With r2SCAN meta-GGA, we obtain for orthorhombic ordered Ba₀.₅Sr₀.₅Si₂ (C222₁) a shear modulus of 37.7 GPa, a Young's modulus of 93.7 GPa, a Poisson ratio of 0.24, a density of 3.82 g/cm³, a hydrostatic bulk modulus of 60.2 GPa and a universal anisotropy index of 0.60.

With r2SCAN meta-GGA, we obtain for trigonal V₄Mn₂Fe₃ (P3̄m1) a magnetisation of 0.50 T and a spin polarisation at Fermi level of 34 %.

Calculations on triclinic Ag₂PbNpBr₈ (P1̄) with r2SCAN+rVV10 yield a magnetic moment of 0.25 μB/atom.

Calculations on ilmenite-type MgSnO3 (R-3) with r2SCAN meta-GGA yield an elastic constant (C15) of -5.8 GPa.